crystal & space group & case & functional & remark & result & measured \\
\hline
Ga2SeS & P3m1 & neutral Se vacancy (site 1 of 4), 48-atom cell, from the pure elements & DFT (LDA) & doubtful: it includes the strain energy of another functional's geometry & formation energy 2.81 eV & - \\
WMoSe₂Te₂ & P3m1 & - & DFT (LDA) & - & computed widest gap near the Fermi level 0.348 eV; computed gap between filled and empty levels 0.348 eV & - \\
ScInAlN₃ & P3m1 & neutral N vacancy (VN) (next to 3 In and 3 Sc), calculated in a cell of 24 atoms & revPBE & - & net spin moment of the cell 0.999 μB; largest spin moment on one atom 0.095 μB & - \\
Mg₂AsI & P3m1 & Au incorporated on the Mg sublattice (AuMg) (3-fold site), (0001) biaxial strain ε∥ = -0.75% (ordered-cell indexing), 1 of 18 sublattice sites & DFT (PBEsol) & - & lattice constant a 4.390 Å; lattice constant c 7.407 Å; mean distance from the doped site to its 3 nearest neighbours 2.523 Å; change in volume per atom -0.073 % & - \\
ordered GaP₀.₅As₀.₅(112̄0) surface & P3m1 & 3.9 Å thick film & HSE06@PBE & - & computed smallest direct gap 2.579 eV & GaP0.5As0.5 (alloy, F-43m): smallest direct gap = 2.04 eV (polycrystal, 1e+17 carriers per cm³, 300 K, electroreflectance) \\
ZrTiSeS5 & Pm & sheet, 2 layers & PBE+D3(BJ) & - & cleavage energy 0.43 J/m2 & - \\
WSiC₂ & R3m & - & PET-OMat-S (machine-learned potential) & - & elastic constant C44 67.54 GPa & - \\
ScB₂N₃(100) surface & C2/m & 10.9 Å thick film & DFT (LDA) & doubtful: it includes the strain energy of another functional's geometry & surface energy 0.60 J/m2 & - \\